First-principles data

compound  case  theory  remark  result
V_O–N complex near the a-HfO2/a-SiO2 interface  a-HfO2 side of interface 1, d = 2.7 Å  DFT-r2SCAN  one site in one model; not checked against measurements  detachment energy of nitrogen as a free atom, with the charge state staying at +1 4.07 eV; detachment energy of nitrogen as a free atom, with the charge state staying at 0 6.37 eV; binding energy of N relative to a free N atom (positive if bound), Fermi level at the CBM of amorphous HfO2 9.31 eV
V_O–N complex near the a-HfO2/a-InGaZn4O7 interface  a-InGaZn4O7 side of interface 1, d = 6.7 Å  HISS  one site in one model; a lower structure may be missing; the defect moves or rebonds away from this site; includes a wider rearrangement of the stack; not checked against measurements  detachment energy of nitrogen as a free atom, with the charge state staying at +2 1.29 eV